First-principles data

Within r²SCAN+rVV10, HfPb₅O₈ in P2/m is found to have a density of 8.91 g/cm³, an energy above competing phases of 17 meV/atom and a cohesive energy of 4.99 eV/atom.
Within r2SCAN, GeTcO₄ in C2/m is found to have a density of 6.42 g/cm³, an energy above competing phases of 19 meV/atom and a cohesive energy of 5.31 eV/atom.